With optB88-vdW//rev-vdW-DF2, we obtain for the reaction SiI2* → SiI* + I* on Si-terminated TaSi2(10-12) precovered with 15.7 Si per nm² (1.53 nm² cell) (remark: the same calculation in rev-vdW-DF2 missed its lab check on clean surfaces' barriers; the barrier may be too high, as the path starts above the reactants' lowest state; counts from the reactant's rearranged layer; the top may be too high, as its layer is in a higher form than the reactant's; the layer is metastable) an energy of the activated complex relative to the reactant in the gas phase of -1.93 eV.
Calculations on a pair made of a Li-for-Al substitution and H in an interstitial position (Li_Al–Hᵢ) in 2H-AlN (charge +1, spin 1, about Cs symmetry, nucleus: Li with 4 N at 1.90 to 2.16 Å, 1 H at 1.91 Å and 3 Al at 2.50 to 2.54 Å, part of the defect, 2.03 Å from the atom with the most spin) with PBEsol on HSE06 geometries (remark: the ground state is unsure) yield a ⁷Li isotropic hyperfine coupling constant of -1.76 MHz, a dipolar HFCC A_dip of ⁷Li (A∥ = A_iso + 2A_dip) of 1.65 MHz, a ⁷Li quadrupole coupling constant (QCC) of 0.20 MHz and a net spin within the atom's Voronoi cell of 0.066 electrons.